Calculated properties

When the (11-1) surface of monoclinic AgGaSeS (space group Cc) (terminated by Ag over S, from the bulk band edges) is calculated with DFT (r2SCAN), the EA is 4.3 eV.